formula; space group; case; method; remark; ΔE_f [eV]
Ge6SiC; P1; neutral Ge vacancy defect (site 1 of 6), 32-atom cell, from the pure elements; AM05; doubtful: it includes the strain energy of another functional's geometry; 1.54
HfZrTi4N6; P3m1; neutral N vacancy defect (site 2 of 6), 48-atom cell, from the pure elements; hybrid DFT (HSE06); doubtful: it includes the strain energy of another functional's geometry; 2.91
CaAuZn2Ge; I4mm; neutral Ge on the Au site, 25-atom cell, from the pure elements; PET-MAD-S 1.6 (machine-learned potential); -; 0.45
Mg3Hf3Zr; P63/m; neutral Hf vacancy defect, 28-atom cell, from the pure elements; MS2; doubtful: it includes the strain energy of another functional's geometry; 1.93
Rb2ZnPo2; Ibam; neutral Rb vacancy defect, 30-atom cell, from the pure elements; PET-MAD-S 1.6 (machine-learned potential); -; 2.53
MgCd5Te6; P-4m2; neutral Cd vacancy defect (site 2 of 3), 24-atom cell, from the pure elements; DFT (LDA); -; 2.52
In2Ga2Se3Te; Pm; neutral Se vacancy defect (site 2 of 6), 32-atom cell, from the pure elements; rVV10; -; 2.17
Y2NiAl8; P4/mmm; neutral Al vacancy (site 2 of 3), 33-atom cell, from the pure elements; DFT-PBEsol; -; 1.63
Sr2NiCuSb2; P-6m2; neutral Sb vacancy defect (next to 3 Cu), 24-atom cell, from the pure elements; PET-OMat-S (machine-learned potential); -; 2.95
Rb2LaBiSe4; P2/m; neutral Rb on the La site, 32-atom cell, from the pure elements; DFT (r2SCAN); -; 6.23
La2Ni2Ga; Cmmm; neutral Ni on the Ga site, 30-atom cell, from the pure elements; DFT-PBEsol; -; 1.18
PrRu2Ge2; I4/mmm; neutral Ru vacancy, 25-atom cell, from the pure elements; DFT-PBEsol; -; 1.42
SrRhAs; P63/mmc; neutral As interstitial, 24-atom cell, from the pure elements; DFT (LDA); doubtful: it includes the strain energy of another functional's geometry; -0.09
Rh5CuAl4; P4/mmm; neutral Cu on the Rh site (next to 4 Al and 4 Cu), 40-atom cell, from the pure elements; MACE-MPA-0 (machine-learned potential); -; 0.76
HfI4; P-1; neutral Hf vacancy defect, 30-atom cell, Hf-rich; r2SCAN+D3(BJ); -; 6.55
Fr4TlF5; I4; neutral F vacancy defect (5-fold site), 40-atom cell, from the pure elements; DFT (r2SCAN); -; 5.20
TiSnPt2Se8; C2/m; neutral Sn interstitial, 24-atom cell, from the pure elements; DFT (LDA); doubtful: it includes the strain energy of another functional's geometry; 0.08
SrPdZnGa2; I-4m2; neutral Sr vacancy, 25-atom cell, from the pure elements; MACE-MPA-0 (machine-learned potential); -; 2.96
Cd3ZnSe2Te2; R3m; neutral Cd vacancy (next to 3 Se and 1 Te), 32-atom cell, from the pure elements; SevenNet-0 (machine-learned potential); -; 2.11
kotulskite (PdTe); -; neutral Pd vacancy defect, 32-atom cell, Te-rich; optB88-vdW; doubtful: it includes the strain energy of another functional's geometry; -0.22
Cd3Zn2Se4Te; Cm; neutral Se-on-Cd antisite (site 2 of 3), 30-atom cell, from the pure elements; PET-OMAD-S (machine-learned potential); -; 2.51
Sc6InGa; P4/mmm; neutral Ga vacancy defect, 32-atom cell, from the pure elements; DFT (r2SCAN); -; 3.87
YSc2N3; P-3m1; neutral N vacancy defect (next to 6 Sc), 24-atom cell, from the pure elements; DFT-PBEsol; -; 3.55
HfTiNi2Cu2Ga2; P-4m2; neutral Ga on the Ti site, 32-atom cell, from the pure elements; hybrid DFT (HSE06); doubtful: it includes the strain energy of another functional's geometry; 1.43